First-principles data

Calculations on Tm2BCN (I4mm) with r²SCAN (remark: 4f moments left out) yield a total magnetic moment per atom of 0.00 μ_B/atom.
With r²SCAN, we obtain for ScSbO4 (P2/c) a total magnetic moment per atom of 0.00 μ_B/atom.